| formula | system | method | remark | initial-state ΔBE(O 1s) vs. the O mean in the defect-free film [eV] | defect-induced initial-state shift in the O 1s binding energy of the same atom [eV] |
|---|---|---|---|---|---|
| InGaZnO4 in the amorphous state | O atom (bonded to 1 In and 2 Ga; 3.20 Å from the defect) at an O vacancy (charge 0; the missing O was bonded to 1 In and 3 Zn; nearest metals Zn at 1.6 Å, Zn at 1.8 Å, In at 1.9 Å, Zn at 2.5 Å and Ga at 3.3 Å) | r2SCAN meta-GGA | not checked against measurements; a learned potential made the glass; with the core hole its sign may differ | -0.28 | -0.04 |